We ran r2SCAN on Ti4SnN2Se (P-6m2, #187) and found that its V/N is 14 A^3/atom.
When Pt5Ag6 (C2/m) is calculated with r2SCAN, the Im ε_inter at ħω = 3 eV is 11 and the Im ε_inter at ħω = 5 eV is 4.8.
When La3IrBiO (P21/m, #11) is calculated with r²SCAN+rVV10, the Fermi-level DOS projected onto La 5d orbitals (per eV per La atom) is 0.75, the Fermi-level DOS projected onto La 4f orbitals (per eV per La atom) is 0.058, the Fermi-level DOS projected onto Ir 5d orbitals (per eV per Ir atom) is 0.089, the Fermi-level DOS projected onto Bi 6s orbitals (per eV per Bi atom) is 0.015, the Fermi-level DOS projected onto Bi 6p orbitals (per eV per Bi atom) is 0.29 and the Fermi-level DOS projected onto O 2p orbitals (per eV per O atom) is 0.048.
We ran r²SCAN+rVV10 on Na3ScSb2Se6 (C2/m, #12) and found that its formation energy from the elements is -1.1 eV per atom.
When La6As2TeS3 (C2/m, #12) is calculated with r²SCAN+rVV10, the La–S nearest-neighbor distance is 2.90 Å, the La–As nearest-neighbor distance is 3.03 Å and the La–Te nearest-neighbor distance is 3.18 Å.
When CsLi3Np2S6 (C2/m, #12) is calculated with r²SCAN+rVV10, the V/N is 26 A^3/atom.
We ran r²SCAN+rVV10 on BaLaSe2 (P63/mmc, #194) and found that its real part ε1 of the complex permittivity for 633 nm light is 1.7 and its optical dielectric constant (imaginary part, 633 nm) is 2.1.
When CrGaAl (P42/mmc, #131) is calculated with r2SCAN, the Im ε_inter at ħω = 3 eV is 21 and the Im ε_inter at ħω = 5 eV is 11.
We ran r2SCAN on NaLiZnP2O7 (C2221, #20) and found that its effective mass of holes in the c direction is 2.9 mₑ, its hole eff. mass (a direction) is 10 mₑ and its hole effective mass along the b axis is 14 mₑ.
We ran r2SCAN on Nb6Mo5Zn (Immm) and found that its zz component of the Zn electric-field-gradient tensor in its principal axis system is 0.79 ×10²¹ V/m², its quadrupole asymmetry parameter for zinc is 0.22, its size of the Zn NMR quadrupolar coupling CQ is 2.34 MHz and its highest pure quadrupole resonance frequency of zinc is 0.697 MHz.
We ran r2SCAN on Ca2MgZn7 (P-4m2) and found that its plasma energy ħω_p is 6.61 eV, its Fermi velocity vF (rms) is 8.45 ×10⁵ m/s, its ρ0λ product is 9.90 ×10⁻¹⁶ Ω m², its lowest Drude plasma frequency is 6.13 eV, its largest intraband plasma frequency is 6.84 eV and its ρλ product along the best axis is 8.97 ×10⁻¹⁶ Ω m².
When Ti3Cr2Ge3 (P63/mcm, #193) is calculated with r2SCAN, the Fermi-level DOS projected onto Ti 3d orbitals (per eV per Ti atom) is 1.38, the Fermi-level DOS projected onto Cr 3d orbitals (per eV per Cr atom) is 0.94, the Fermi-level DOS projected onto Ge 4s orbitals (per eV per Ge atom) is 0.033 and the Fermi-level DOS projected onto Ge 4p orbitals (per eV per Ge atom) is 0.17.